{"compound": "amorphous SiO2 with 4.1 OH per nm²", "system": "reaction [C5H9O2]* + MoO2Cl2 → Cl* + [C5H9O2]MoO2Cl at a full inhibitor layer of pivalic acid (bound by tBuCOOH + OH* → C5H9O2* + H2O; 2.8 per nm²), 1.45 nm² cell", "method": "HSE06-D3(BJ)//r2SCAN+rVV10", "remark": "not checked against measurements; one patch of a glass that a learned potential made; the slab has a lower form", "transition-state energy relative to the separated reactants [eV]": 1.12, "activation barrier relative to the adsorbed state [eV]": 1.82, "reaction energy between isolated reactants and isolated products [eV]": 1.58}
{"compound": "native copper oxide modeled as Cu2O(100) with 5.6 bridging OH nm⁻²", "system": "reaction [C5H7O2]* + HfCl4 → Cl* + [C5H7O2]HfCl3* at a full inhibitor layer of acetylacetone (enol) (bound by Hacac + OH* → C5H7O2* + H2O; 2.8 per nm²), lateral cell area: 1.43 nm²", "method": "r2SCAN+rVV10", "remark": "not checked against measurements; from a constrained structure, not a true saddle", "transition-state energy relative to the separated reactants [eV]": -0.07, "activation barrier relative to the adsorbed state [eV]": 0.26}
{"compound": "a-Si3N4 with 4.3 NH2/nm² and 4.3 NH/nm²", "system": "reaction N-H* + GeCl4 → N-GeCl3* + HCl, lateral cell area: 1.16 nm²", "method": "ωB97M-V//r2SCAN+rVV10", "remark": "r2SCAN+rVV10 missed its lab check on barriers; its edge-sharing tetrahedra may be unusually reactive; one patch of a glass that a learned potential made; the slab has a lower form", "transition-state energy relative to the separated reactants [eV]": -0.28}
{"compound": "clean (111) facet of Cu", "system": "reaction SiH2I2 → SiHI2* + H*, lateral cell area: 0.88 nm²", "method": "optB88-vdW//r2SCAN+rVV10", "remark": "r2SCAN+rVV10 missed its lab check on barriers", "transition-state energy relative to the separated reactants [eV]": -0.65}